Compound & System & Theory & Remark & Result \\
\hline
TiCl4 adsorbed on the clean α-Al2O3(0001) surface & coverage 0.73 × 10¹⁴ cm⁻², molecular state & RPA@PBEsol//r2SCAN+rVV10 & not checked against measurements; partly dissociated, with a bond stretched by over 18% & E_ad (negative values indicate attraction to the surface) -3.08 eV \\
2,3-dimethyl-1,3-butadiene adsorbed on α-cristobalite SiO2(101) with 4.9 single silanols per nm² & coverage 0.61 × 10¹⁴ cm⁻², molecular state & HSE06-D3//r2SCAN+rVV10 & the same calculation in r2SCAN+rVV10 missed its lab check & E_ad (negative values indicate attraction to the surface) -0.66 eV \\
MeCHO adsorbed on hydroxylated monoclinic HfO2(-111), with 2.3 terminal OH and 2.3 bridging OH per nm² & coverage 0.76 × 10¹⁴ cm⁻², molecular state & HSE06-D3//r2SCAN+rVV10 & not checked against measurements; a bond of the surface opens & E_ad (negative values indicate attraction to the surface) -1.46 eV \\
atomic Br adsorbed on Si(100)-(2×1), with one Cl on each dimer atom & coverage 0.85 per nm² & ωB97M-V//r2SCAN+rVV10 & not checked against measurements; a bond of the surface opens & E_ad (negative values indicate attraction to the surface) -0.82 eV; energy of adsorption from half an isolated Br2 molecule 0.19 eV \\
Ru(chd)(CO)3 adsorbed on Ru(10-15) & chd: 1,3-cyclohexadiene & RPBE//rev-vdW-DF2 & the same calculation in rev-vdW-DF2 missed its lab check; some starts fell apart, so it may be short-lived & adsorption energy, with more negative values meaning stronger binding -1.35 eV; formation energy taking Ru(s), CH4(g), H2O(g) and H2(g) as the reference states 11.64 eV \\
NH3 adsorbed on β-Si3N4(10-10) with 4.5 NH2 and 4.5 NH per nm² & coverage 0.76 per nm², intact & r2SCAN+rVV10 & not checked against measurements & E_ad (negative values indicate attraction to the surface) -0.40 eV \\
AlCl3 over Mo(110) half covered by a (2×1) O adlayer in threefold hollows & coverage 0.89 × 10¹⁴ cm⁻², molecular state & r2SCAN+rVV10 & not checked against measurements; counts from the monomer, though the vapour can be largely dimers; at best metastable, as a reacted form is lower in r2SCAN+rVV10 & E_ad (negative values indicate attraction to the surface) -2.22 eV \\
Hf(NEtMe)4 adsorbed on 4H-SiC(0001), with one H on each top Si atom & coverage 0.64 × 10¹⁴ cm⁻², molecular state & rev-vdW-DF2//r2SCAN+rVV10 & not checked against measurements & E_ad (negative values indicate attraction to the surface) -0.58 eV \\